{"formula": "Ga4Al2Sb2PN3", "sg": "Pm", "case": "+2.4% uniaxial strain along [001]", "xc": "DFT (LDA)", "density of states within about 0.4 eV of the Fermi level [states/eV per atom]": 0.225}
{"formula": "RuSrO₃", "sg": "Imma", "case": "(001) biaxial strain, ε = +3%", "xc": "CHGNet 0.3.0 (machine-learned potential)", "energy relative to the unstrained cell [meV/atom]": 11.86, "mean in-plane stress, positive in tension [GPa]": 5.044}